Simulation summary

When CuIn₅Se₄S₄ (F4̄3m) is calculated with r2SCAN+rVV10, the E_f is -0.68 eV atom⁻¹.

When TcP₄ (P1̄) is calculated with r²SCAN, the E_f is -0.48 eV atom⁻¹.

We ran r²SCAN on NiPd (R3̄m) and found that its net magnetic moment μ is 0.57 μB/atom.

We ran r²SCAN on ordered Ba₀.₅Ca₀.₅B₂O₄ (C2) and found that its E_f is -2.88 eV atom⁻¹.

When Th2Mn2Co15 (R-3m) is calculated with r²SCAN, the net magnetic moment μ is 1.58 μB/atom.

We ran r2SCAN+D3 on Sb₃O₆TeCl (Cm) and found that its net magnetic moment μ is 0.00 μB/atom.

When Ba₂ThTe₄ (Cmmm) is calculated with HSE06, the theoretical smallest direct band-gap energy Eg,dir is 2.30 eV.

We ran r2SCAN+U on NiAl₂CrO₆ (P1) and found that its shear modulus G is 125.9 GPa and its Young's modulus E is 319 GPa.